Nb on Hf's site next to a vacancy of O in monoclinic HfO2 (space group P21/c) (on the O site with 3 Hf neighbours at a mean 2.08 Å, net spin 1 μB at charge -2 and 2 μB at charge -3, in a metastable form at charge -2) was studied in DD-r2SCAN (remark: a lower electronic state was found; the spin is unsure; the host also self-traps holes; such values missed their lab check), where its photon energy of vertical emission on hole capture at charge -3, if radiative equals 4.91 eV and its vertical optical transition energy for hole ionization at q = -2 equals 6.51 eV.